Computed values

We ran SevenNet-0 (machine-learned potential) on TaRhCo2 in P4/mmm and found that its polycrystalline shear modulus in the Voigt-Reuss-Hill approximation is 53.93 GPa, its isotropic Young's modulus in the Voigt–Reuss–Hill (VRH) scheme is 149.7 GPa, its C11 is 304.4 GPa, its C12 is 203.8 GPa, its C13 is 185.6 GPa and its C33 is 261.0 GPa. When HfSF2 in P4/mmm is calculated with AM05, the polycrystalline shear modulus in the Voigt-Reuss-Hill approximation is 49.37 GPa, the isotropic Young's modulus in the Voigt–Reuss–Hill (VRH) scheme is 127.9 GPa, the C11 is 259.0 GPa, the C12 is 11.35 GPa and the C13 is 13.67 GPa. We ran PET-MAD-S 1.6 (machine-learned potential) on cesium hexafluorogermanate in Fm-3m and found that its polycrystalline shear modulus in the Voigt-Reuss-Hill approximation is 9.56 GPa, its isotropic Young's modulus in the Voigt–Reuss–Hill (VRH) scheme is 24.47 GPa, its C11 is 30.67 GPa, its C12 is 12.45 GPa, its C44 is 9.87 GPa and its Poisson's ratio (Voigt–Reuss–Hill average) is 0.280. We ran DFT (PBE) on B1 indium nitride and found that its polycrystalline shear modulus in the Voigt-Reuss-Hill approximation is 95.15 GPa, its isotropic Young's modulus in the Voigt–Reuss–Hill (VRH) scheme is 238.0 GPa, its C11 is 251.6 GPa, its C12 is 113.0 GPa, its C44 is 117.6 GPa and its Poisson's ratio (Voigt–Reuss–Hill average) is 0.251. When WHfN2 in P-6m2 is calculated with PET-OMAD-S (machine-learned potential), the polycrystalline shear modulus in the Voigt-Reuss-Hill approximation is 134.2 GPa, the isotropic Young's modulus in the Voigt–Reuss–Hill (VRH) scheme is 349.1 GPa, the C11 is 463.1 GPa, the C12 is 203.3 GPa, the C13 is 216.2 GPa and the C33 is 425.4 GPa. We ran PET-MAD-S 1.6 (machine-learned potential) on Al2AsSb in P-4m2 and found that its polycrystalline shear modulus in the Voigt-Reuss-Hill approximation is 33.06 GPa, its isotropic Young's modulus in the Voigt–Reuss–Hill (VRH) scheme is 83.36 GPa, its C11 is 106.7 GPa, its C12 is 23.12 GPa, its C13 is 43.39 GPa and its C33 is 89.28 GPa. When Zr2SrBaO6 in Fm-3m (fixed BaSrTi2O6 cell) is calculated with DFT (PBEsol), the polycrystalline shear modulus in the Voigt-Reuss-Hill approximation is 138.2 GPa, the isotropic Young's modulus in the Voigt–Reuss–Hill (VRH) scheme is 362.2 GPa, the C11 is 643.0 GPa, the C12 is 157.1 GPa and the C44 is 92.90 GPa. We ran MACE-MPA-0 (machine-learned potential) on HfPbBa2O6 in P4/mmm and found that its polycrystalline shear modulus in the Voigt-Reuss-Hill approximation is 73.10 GPa and its isotropic Young's modulus in the Voigt–Reuss–Hill (VRH) scheme is 185.1 GPa. When GaCr4Se8 in F-43m is calculated with SevenNet-l3i5 (machine-learned potential), the polycrystalline shear modulus in the Voigt-Reuss-Hill approximation is 22.58 GPa, the isotropic Young's modulus in the Voigt–Reuss–Hill (VRH) scheme is 58.53 GPa, the C11 is 73.99 GPa, the C12 is 34.82 GPa, the C44 is 24.82 GPa and the Poisson's ratio (Voigt–Reuss–Hill average) is 0.296. We ran DFT (PBEsol) on IrVSi in F-43m and found that its polycrystalline shear modulus in the Voigt-Reuss-Hill approximation is 81.77 GPa, its isotropic Young's modulus in the Voigt–Reuss–Hill (VRH) scheme is 218.0 GPa, its C11 is 294.6 GPa, its C12 is 179.3 GPa and its C44 is 103.3 GPa. We ran SevenNet-l3i5 (machine-learned potential) on YSc4AlN6 in C2 and found that its polycrystalline shear modulus in the Voigt-Reuss-Hill approximation is 124.7 GPa and its isotropic Young's modulus in the Voigt–Reuss–Hill (VRH) scheme is 309.1 GPa. When SnZrBa2O6 in P4/mmm is calculated with DFT (PBE), the polycrystalline shear modulus in the Voigt-Reuss-Hill approximation is 89.20 GPa, the isotropic Young's modulus in the Voigt–Reuss–Hill (VRH) scheme is 221.7 GPa, the Poisson's ratio (Voigt–Reuss–Hill average) is 0.243, the polycrystalline longitudinal sound velocity is 6.355 km s⁻¹ and the shear sound speed (polycrystalline) is 3.704 km s⁻¹.